## vacancy-compensated Ba-doped Pca2₁ HfO2, Ba on 3.12% of cation sites and vacancies on 1.56% of O sites, (001) film at -3% biaxial strain, one quasi-random Hf31BaO63 cell, lowest unconstrained path found for polarization reversal in 32 formula units
LDA results
remark: not checked against measurements; the path passes a structure below both polar states
transition-state energy for polarization switching, relative to the initial polar state: 32.5 meV per formula unit

## wurtzite AlN, (0001) film at -1% biaxial strain, uniform polarization reversal through the layered hexagonal structure
r2SCAN+rVV10 results
remark: not checked against measurements
transition-state energy for polarization switching, relative to the initial polar state: 519.0 meV per formula unit

## wurtzite GaN with Sc on 25% of the cation sites, (0001) film at +1% biaxial strain, one quasi-random Ga36Sc12N48 cell, lowest unconstrained path found for polarization reversal in 48 formula units
r²SCAN results
remark: not checked against measurements
transition-state energy for polarization switching, relative to the initial polar state: 86.8 meV per formula unit

## vacancy-compensated Mg-doped Pca2₁ ZrO2, Mg on 3.12% of cation sites and vacancies on 1.56% of O sites, (111) film at -3% biaxial strain, one quasi-random Zr31MgO63 cell, uniform polarization reversal with the polar and spacer layers swapping roles
r2SCAN+rVV10 results
remark: not checked against measurements
transition-state energy for polarization switching, relative to the initial polar state: 34.2 meV per formula unit
end-point energy difference of the switching path (final minus initial) at fixed dopant arrangement: 31.6 meV per formula unit
½ΔP on switching, c-axis component: 53.4 μC/cm²
P_s (⊥ film plane): 32.3 μC/cm²

## wurtzite-type AlN with magnesium substituted on 12.5% and molybdenum on 4.17% of the cation sites, stress-free, one quasi-random Al40Mg6Mo2N48 cell, uniform polarization reversal through the layered hexagonal structure
r2SCAN+rVV10 results
remark: not checked against measurements
transition-state energy for polarization switching, relative to the initial polar state: 136.3 meV per formula unit
end-point energy difference of the switching path (final minus initial) at fixed dopant arrangement: 2.6 meV per formula unit
½ΔP on switching, c-axis component: 126.2 μC/cm²

## orthorhombic (oIII, Pca2_1) HfO2 with 3.12% of its oxygen sites left vacant without charge compensation, (111) film at -2% biaxial strain, Hf32O62 cell, lowest unconstrained path found for polarization reversal in 32 formula units
PBEsol results
remark: not checked against measurements; a path that begins at a vacancy wasn't tried
transition-state energy for polarization switching, relative to the initial polar state: 26.3 meV per formula unit

## wurtzite Al0.75Sc0.25N with 8.33% Ga on the cation sublattice, (0001) film at +2% biaxial strain, one quasi-random Al32Sc12Ga4N48 cell, lowest unconstrained path found for polarization reversal in 48 formula units
r2SCAN+rVV10 results
remark: not checked against measurements
transition-state energy for polarization switching, relative to the initial polar state: 61.2 meV per formula unit

## wurtzite GaN with 16.7% Sc on the cation sublattice, stress-free, one quasi-random Ga40Sc8N48 cell, lowest unconstrained path found for polarization reversal in 48 formula units
LDA results
remark: not checked against measurements
transition-state energy for polarization switching, relative to the initial polar state: 102.6 meV per formula unit

## Pca2₁ Hf0.5Zr0.5O2 with 3.12% Al on cation sites and 1.56% F on anion sites, stress-free, one quasi-random Zr16Hf15AlO63F cell, lowest unconstrained path found for polarization reversal in 32 formula units
HSE06 on r2SCAN+rVV10 geometries results
remark: not checked against measurements
transition-state energy for polarization switching, relative to the initial polar state: 44.5 meV per formula unit

## wurtzite Al0.75Sc0.25N with Zn on 6.25% of the cation sites and compensating vacancies on 2.08% of the N sites, stress-free, one quasi-random Al33Sc12Zn3N47 cell, uniform polarization reversal through the layered hexagonal structure
r²SCAN results
remark: not checked against measurements
transition-state energy for polarization switching, relative to the initial polar state: 130.8 meV per formula unit
end-point energy difference of the switching path (final minus initial) at fixed dopant arrangement: 22.3 meV per formula unit

## wurtzite GaN with 16.7% La on the cation sublattice, (0001) film at 0% biaxial strain, one quasi-random Ga40La8N48 cell, uniform polarization reversal through the layered hexagonal structure
r²SCAN results
remark: not checked against measurements
transition-state energy for polarization switching, relative to the initial polar state: 434.6 meV per formula unit
end-point energy difference of the switching path (final minus initial) at fixed dopant arrangement: 9.5 meV per formula unit
½ΔP on switching, c-axis component: 119.6 μC/cm²

## wurtzite Al0.67Sc0.33N doped with Ge (18.8% of cation sites), charge-compensated by cation vacancies (6.25% of cation sites), stress-free, one quasi-random Al20Sc16Ge9N48 cell, uniform polarization reversal through the layered hexagonal structure
r2SCAN+rVV10 results
remark: not checked against measurements
transition-state energy for polarization switching, relative to the initial polar state: 123.0 meV per formula unit
end-point energy difference of the switching path (final minus initial) at fixed dopant arrangement: 7.7 meV per formula unit
½ΔP on switching, c-axis component: 102.8 μC/cm²